Computed values

| Crystal | Space group | Theory | Remark | Result | lab value |
|---|---|---|---|---|---|
| In3MgCo | No. 221 | PET-OMat-S (machine-learned potential) | - | modulus of rigidity (Hill average) 16.85 GPa; polycrystalline Young's modulus (Hill) 45.65 GPa; elastic constant C11 125.4 GPa; elastic constant C12 15.88 GPa; elastic constant C44 5.45 GPa; max. Γ phonon freq. (computed cell) 275.1 cm^-1 | - |
| PtWHf2 | No. 65 | PET-OMat-S (machine-learned potential) | - | modulus of rigidity (Hill average) 63.03 GPa; polycrystalline Young's modulus (Hill) 169.2 GPa; elastic constant C11 245.7 GPa; elastic constant C12 160.7 GPa; elastic constant C13 131.1 GPa; elastic constant C33 266.4 GPa | - |
| CaSr2BaSb2O | No. 107 | DFT-HSE06 | - | modulus of rigidity (Hill average) 23.95 GPa; polycrystalline Young's modulus (Hill) 58.86 GPa; elastic constant C11 81.23 GPa; elastic constant C12 21.86 GPa; elastic constant C13 21.36 GPa; elastic constant C33 45.59 GPa | - |
| Zn2CdMg3Te6 | No. 8 | DFT-PBEsol | - | modulus of rigidity (Hill average) 14.89 GPa; polycrystalline Young's modulus (Hill) 39.82 GPa; Poisson's ratio ν_H in the Hill approximation 0.337 | - |
| Ti2Sc2Ge2N | No. 139 | PET-MAD-S 1.6 (machine-learned potential) | - | modulus of rigidity (Hill average) 56.05 GPa; polycrystalline Young's modulus (Hill) 144.2 GPa; elastic constant C11 209.1 GPa; elastic constant C12 92.19 GPa; elastic constant C13 50.19 GPa; elastic constant C33 211.2 GPa | - |
| Zn4Cd2STeSe4 | No. 8 | PET-OMat-S (machine-learned potential) | - | modulus of rigidity (Hill average) 21.74 GPa; polycrystalline Young's modulus (Hill) 56.94 GPa; max. Γ phonon freq. (computed cell) 276.1 cm^-1; Cd2Zn4STe5–Cd2Zn4SSe5 mixing energy (Cm endmembers as reference) 9.409 meV/atom; Poisson's ratio ν_H in the Hill approximation 0.309; polycrystalline longitudinal sound velocity 3.925 km s⁻¹ | - |
| ferroelectric TaLiO3 | - | DFT-PBEsol | - | modulus of rigidity (Hill average) 91.55 GPa; polycrystalline Young's modulus (Hill) 223.2 GPa; elastic constant C11 236.8 GPa; elastic constant C12 52.46 GPa; elastic constant C13 86.74 GPa; elastic constant C33 276.0 GPa | shear modulus 92.02 GPa (trigonal, 298 K, Hill average of single-crystal elastic constants), Young's modulus 200 GPa (approximate value), C11 233 GPa (single crystal, 298 K, constant field), C12 47 GPa (single crystal, 298 K), C13 80 GPa (single crystal, 298 K, constant field), C33 275 GPa (single crystal, 298 K, constant field) |
| ZrSHBr | No. 160 | PET-OMat-S+D3(BJ) (machine-learned potential) | - | modulus of rigidity (Hill average) 25.82 GPa; polycrystalline Young's modulus (Hill) 64.89 GPa; elastic constant C11 164.2 GPa; elastic constant C12 46.71 GPa; elastic constant C13 6.45 GPa; elastic constant C33 44.93 GPa | - |
| YSc2Hf3Ir6 | Immm | MACE-MPA-0 (machine-learned potential) | doubtful: this method may have relaxed the cell to another structure than the given one | modulus of rigidity (Hill average) 31.52 GPa; polycrystalline Young's modulus (Hill) 88.80 GPa; ScHfIr2–YHfIr2 mixing energy (I4/mmm endmembers as reference) 5.682 meV/atom | - |
| FeAlV6N2 | No. 38 | MACE-MPA-0 (machine-learned potential) | - | modulus of rigidity (Hill average) 61.40 GPa; polycrystalline Young's modulus (Hill) 165.0 GPa; max. Γ phonon freq. (computed cell) 527.8 cm^-1; V3FeN–V3AlN mixing energy (Cmcm endmembers as reference) 25.37 meV/atom; Poisson's ratio ν_H in the Hill approximation 0.343; polycrystalline longitudinal sound velocity 6.583 km s⁻¹ | - |
| SnPdSe4 | No. 12 | rVV10 | - | modulus of rigidity (Hill average) 18.06 GPa; polycrystalline Young's modulus (Hill) 47.86 GPa; Poisson's ratio ν_H in the Hill approximation 0.325 | - |
| Al10Co2NiTi | No. 139 | MACE-MPA-0 (machine-learned potential) | - | modulus of rigidity (Hill average) 55.66 GPa; polycrystalline Young's modulus (Hill) 143.6 GPa; max. Γ phonon freq. (computed cell) 365.2 cm^-1; Poisson's ratio ν_H in the Hill approximation 0.290; polycrystalline longitudinal sound velocity 6.917 km s⁻¹; aggregate shear-wave velocity V_S 3.761 km s⁻¹ | - |
| Pt2Sc3 | No. 164 | SevenNet-l3i5 (machine-learned potential) | - | modulus of rigidity (Hill average) 23.27 GPa; polycrystalline Young's modulus (Hill) 64.00 GPa; elastic constant C11 137.7 GPa; elastic constant C12 90.12 GPa; elastic constant C13 65.16 GPa; elastic constant C33 89.58 GPa | - |
| Fe2Co3Ni2 | C2/m | EAM (force field) | - | modulus of rigidity (Hill average) 55.48 GPa; polycrystalline Young's modulus (Hill) 149.1 GPa; Poisson's ratio ν_H in the Hill approximation 0.344; polycrystalline longitudinal sound velocity 5.200 km s⁻¹; aggregate shear-wave velocity V_S 2.539 km s⁻¹; Debye characteristic temperature from elastic data 379.7 K | - |
| Ni4NbTi3 | No. 107 | PET-OMat-S (machine-learned potential) | - | modulus of rigidity (Hill average) 59.03 GPa; polycrystalline Young's modulus (Hill) 157.3 GPa; max. Γ phonon freq. (computed cell) 272.4 cm^-1; TiNi–NbNi mixing energy (P4/nmm endmembers as reference) -19.03 meV/atom; Poisson's ratio ν_H in the Hill approximation 0.332; polycrystalline longitudinal sound velocity 5.759 km s⁻¹ | - |
| Pd6Ba2GeAs | No. 166 | SevenNet-0 (machine-learned potential) | - | modulus of rigidity (Hill average) 25.98 GPa; polycrystalline Young's modulus (Hill) 70.62 GPa; elastic constant C11 119.5 GPa; elastic constant C12 60.35 GPa; elastic constant C13 69.98 GPa; elastic constant C33 111.4 GPa | - |